PBEsol predicts that O9 Te1 W2 (P4/mmm) ((001) plane strained biaxially by +2%, remaining dimensions unchanged) has a DOS near E$_F$ (about ±0.4 eV) of 0.261 states/eV per atom, an E$_{strained}$ − E$_{unstrained}$ of 18.94 meV/atom and an avg. in-plane stress (+ = tension) of 10.68 GPa.
rev-vdW-DF2 gives Nb1 S1 Se1 Ta1 Te2 (P3m1) (external pressure of 8 GPa) a DOS near E$_F$ (about ±0.4 eV) of 0.826 states/eV per atom.
r2SCAN gives thiospinel CuTi$_2$S$_4$ (under biaxial strain of +2% in the (001) plane) (remark: doubtful) a DOS near E$_F$ (about ±0.4 eV) of 0.465 states/eV per atom.
LAK gives C1 Hf1 N1 Ti1 (Pm) a DOS near E$_F$ (about ±0.4 eV) of 0.282 states/eV per atom.
PBEsol gives S8 Ti5 Tl1 (C2/m) (under biaxial strain of +2.4% in the (001) plane) a DOS near E$_F$ (about ±0.4 eV) of 0.620 states/eV per atom, an E$_{strained}$ − E$_{unstrained}$ of 7.817 meV/atom and an avg. in-plane stress (+ = tension) of 2.828 GPa.
r2SCAN gives Mo3 N2 W1 (C2/m) (under biaxial strain of -1% in the (010) plane) a DOS near E$_F$ (about ±0.4 eV) of 0.541 states/eV per atom, an E$_{strained}$ − E$_{unstrained}$ of 4.727 meV/atom and an avg. in-plane stress (+ = tension) of -6.021 GPa.
PBE+D3+SOC gives cadmium sulphide (P$\bar{6}$m2) a DOS near E$_F$ (about ±0.4 eV) of 0.179 states/eV per atom.
LDA gives Ta2Ti3Si (P63/mmc) (on the lattice of Ta2V3Si) a DOS near E$_F$ (about ±0.4 eV) of 1.084 states/eV per atom.
PBE gives Hf2 N7 Ti5 (C2/m) (52% unlike-species pairs, C2/m ordering) a DOS near E$_F$ (about ±0.4 eV) of 0.426 states/eV per atom.
LDA predicts that RuPtCu2Al8 (C222) (-1.5% biaxial strain in the (001) plane) has a DOS near E$_F$ (about ±0.4 eV) of 0.407 states/eV per atom, an E$_{strained}$ − E$_{unstrained}$ of 4.514 meV/atom and an avg. in-plane stress (+ = tension) of -3.705 GPa.
LDA gives C1 Ge7 (C2/m) (under biaxial strain of +2.25% in the (001) plane) a DOS near E$_F$ (about ±0.4 eV) of 0.111 states/eV per atom, an E$_{strained}$ − E$_{unstrained}$ of 11.07 meV/atom and an avg. in-plane stress (+ = tension) of 3.767 GPa.
PBE+D3(BJ) gives VPt3SSe7 (P3m1) a DOS near E$_F$ (about ±0.4 eV) of 0.372 states/eV per atom, a spin polarization around the Fermi energy of 56.06 % and a highest spin magnetic moment among all atomic sites of 1.428 μ_B.
RPBE gives C2 Nb1 Ta1 (P$\bar{6}$) (external pressure of 10 GPa) a DOS near E$_F$ (about ±0.4 eV) of 0.515 states/eV per atom.
PBEsol gives NbRu3O8 (Cmmm) (at 2 GPa) a DOS near E$_F$ (about ±0.4 eV) of 0.528 states/eV per atom.
PBEsol predicts that ZrSi5C4Ge2 (Pmm2) (remark: doubtful: the average over energy may be far from the value at the Fermi level itself, and can even change the other way) has a DOS near E$_F$ (about ±0.4 eV) of 0.201 states/eV per atom.
r2SCAN predicts that Cu1 Fe6 Sn4 (R$\bar{3}$m) has a DOS near E$_F$ (about ±0.4 eV) of 0.458 states/eV per atom, a spin polarization around the Fermi energy of -23.73 % and a highest spin magnetic moment among all atomic sites of 2.534 μ_B.
LDA gives H3 K1 Mn1 (Pm$\bar{3}$m) (nonmagnetic calculation) (remark: doubtful) a DOS near E$_F$ (about ±0.4 eV) of 1.281 states/eV per atom.
PBEsol gives Ag1 Al12 Cu1 Ir2 (P3m1) a DOS near E$_F$ (about ±0.4 eV) of 0.279 states/eV per atom.
TPSS gives cobalt pentlandite (Co$_9$S$_8$) a DOS near E$_F$ (about ±0.4 eV) of 0.428 states/eV per atom.
PBE predicts that Cd1 Ni1 Pd2 (Pmm2) (AFM stacking of FM (010) layers) (remark: doubtful) has a DOS near E$_F$ (about ±0.4 eV) of 0.939 states/eV per atom.
LDA predicts that Ni6MnSe8 (Fm-3m) has a DOS near E$_F$ (about ±0.4 eV) of 0.733 states/eV per atom, a spin polarization around the Fermi energy of -7.08 % and a highest spin magnetic moment among all atomic sites of 2.375 μ_B.
r2SCAN gives VNb2N3 (C2/m) a DOS near E$_F$ (about ±0.4 eV) of 0.548 states/eV per atom.
PBE gives Al5 As5 Ga1 P1 (P3m1) (under biaxial strain of -0.75% in the (0001) plane) a DOS near E$_F$ (about ±0.4 eV) of 0.282 states/eV per atom, an E$_{strained}$ − E$_{unstrained}$ of 1.102 meV/atom and an avg. in-plane stress (+ = tension) of -1.165 GPa.
PBE predicts that Al3InN2As2 (P3m1) (P3m1 order with 33% unlike pairs) has a DOS near E$_F$ (about ±0.4 eV) of 0.098 states/eV per atom and an E$_{rel}$ (reference: P3m1 ordering, 22% unlike pairs) of 0.000 meV/atom.